At the r2SCAN level, orthorhombic InTi3N (No. 65) (remark: metallic, and in good metals electrons carry most of the heat) shows an electronic thermal conductivity from the Wiedemann–Franz law at 300 K of 8.9 W/mK, a Pugh's ratio B/G of 2.04, a compressional wave velocity of 6.19 km s⁻¹, a transverse acoustic velocity of 3.37 km s⁻¹, an average sound speed v_avg of 3.76 km s⁻¹, a Debye temperature (ΘD) of 451 K and a minimum lattice contribution to the thermal conductivity of 1.2 W/mK. According to r2SCAN, CaPt2In3 (Pn-3m) (remark: metallic, and in good metals electrons carry most of the heat) has a Pugh's ratio B/G of 4.60, a compressional wave velocity of 3.42 km s⁻¹, a transverse acoustic velocity of 1.41 km s⁻¹, an average sound speed v_avg of 1.59 km s⁻¹, a Debye temperature (ΘD) of 166 K and a minimum lattice contribution to the thermal conductivity of 0.43 W/mK. According to r2SCAN, orthorhombic ZnAuY3 (No. 63) has a logarithmic derivative of the magnetic moment with respect to volume of -0.76 and a bulk modulus under hydrostatic loading of 65.6 GPa. At the r²SCAN+rVV10 level, rhombohedral NH4NaS (No. 166) shows a minimum nitrogen–hydrogen bond distance d_min of 1.04 angstrom, a minimum hydrogen–sulfur bond distance d_min of 2.12 angstrom and a minimum sodium–sulfur bond distance d_min of 2.77 angstrom. According to r²SCAN+rVV10, monoclinic ZnCs4H6 (No. 8) has a b-axis hole mass mh,b of 1.7 mₑ, an effective hole mass along a direction tilted 2° from the c axis of 4.3 mₑ and a mh at 2° to the (100) plane normal of 24 mₑ. According to r2SCAN, hexagonal InCuCe (No. 189) has an In 5s orbital occupancy per atom of 1.1, an occupied In 5s band centre relative to EF of -5.63 eV, an In 5p orbital occupancy per atom of 2.3 and an occupied In 5p band centre relative to EF of -2.18 eV. According to r2SCAN, orthorhombic AuPd3B (No. 38) has a 44 component of the elastic stiffness tensor in Voigt notation of 16.6 GPa, a 55 component of the elastic stiffness tensor in Voigt notation of 37.8 GPa and a 66 component of the elastic stiffness tensor in Voigt notation of 49.6 GPa. According to r2SCAN, trigonal Zn2Ag2Ca3P4 (No. 164) has a minimum silver–phosphorus bond distance d_min of 2.43 angstrom, a minimum zinc–phosphorus bond distance d_min of 2.47 angstrom and a minimum calcium–phosphorus bond distance d_min of 2.99 angstrom. According to r²SCAN+rVV10, triclinic In2FeTeSe3 (No. 1) has a Néel point of 21 K, a MFA critical temperature Tc of 30 K, a ΘCW of -52 K, a magnon energy bandwidth of 5.3 meV, a fastest spin-wave speed of 4.3 km s⁻¹ and a lowest magnon velocity of 0.88 km s⁻¹. According to r²SCAN+rVV10, monoclinic C10H10N8 (No. 14) has a formation energy of 0.0 eV/atom. According to r²SCAN+U+rVV10, TlMnBr6 (C2/m) has a formation energy of -0.7 eV/atom. According to r²SCAN+rVV10, triclinic C11H20N2O3 (No. 1) has a C 2p orbital occupancy per atom of 2.8, a C 2p-band center vs. VBM (occupied states) of -4.64 eV, a H 1s orbital occupancy per atom of 0.7, a H 1s-band center vs. VBM (occupied states) of -4.92 eV, an O 2p orbital occupancy per atom of 4.7 and an O 2p-band center vs. VBM (occupied states) of -2.63 eV. According to r2SCAN, Sc2PtS (Cmcm) has a Sc 3d orbital occupancy per atom of 1.8, an occupied Sc 3d band centre relative to EF of -2.96 eV, a Pt 5d orbital occupancy per atom of 9.0, an occupied Pt 5d band centre relative to EF of -3.66 eV, a S 3p orbital occupancy per atom of 4.8 and an occupied S 3p band centre relative to EF of -5.21 eV. At the r²SCAN+rVV10 level, triclinic C14H20MnN2O10 (No. 2) shows a saturation magnetization of 0.14 T. According to r2SCAN, orthorhombic BiFe2Sc6 (No. 71) has a density of states at the Fermi level of 0.63 per eV per atom. At the r²SCAN+rVV10 level, tetragonal Tl5ICl8 (No. 82) shows a mean Bader effective charge QB of Tl of 0.73 e, a mean Bader effective charge QB of I of 1.15 e and a mean Bader effective charge QB of Cl of -0.60 e.